According to PBE, Mn substituting for Li in rock-salt LiBr [Fm-3m] (6.25% Mn) has a net spin moment of the cell of 4.074 μB and a largest spin moment on one atom of 3.592 μB.

At the SCAN level, Cu at the Zn position (CuZn) in MgZnGeO<sub>4</sub> [Imma] (1 in 4) shows a net spin moment of the cell of 1 μB and a largest spin moment on one atom of 0.706 μB.